Calculated properties

## low-density amorphous InGaZnO4 (4.75 g/cm³), H atom (of a hydroxyl; nearest O at 0.976 and 2.03 Å; its O has Ga at 2.04 Å (which has 5 O), In at 2.26 Å (5 O), In at 2.42 Å (6 O)) at interstitial H (charge +1; as a hydroxyl; nearest metals Ga at 2.5 Å, In at 2.8 Å, In at 2.9 Å, In at 3.0 Å and In at 3.0 Å)
LAK on r2SCAN geometries results
remark: such values missed their lab check, which had only other elements; a learned potential made the glass; includes a lasting rearrangement of the glass
quadrupole coupling C_Q of ²H: 0.262 MHz
field-gradient asymmetry η: 0.04